Computed values

ordered Ga0.5In1.5O3 [Pm] (ε_[100] = +2%, uniaxial) was studied in HSE06@PBE, where its calculated smallest direct gap equals 2.567 eV. Within rVV10, ZrMoSe4 [P-6m2] is found to have a formation energy of -0.80 eV per atom. ordered Ta0.5Nb0.5Sb [Imm2] was studied in revPBE (remark: without LO-TO splitting), where its highest zone-center phonon frequency equals 222 cm⁻¹. Within r²SCAN, LiO4I [I41/a] is found to have a mean electron effective mass of 0.67 electron masses.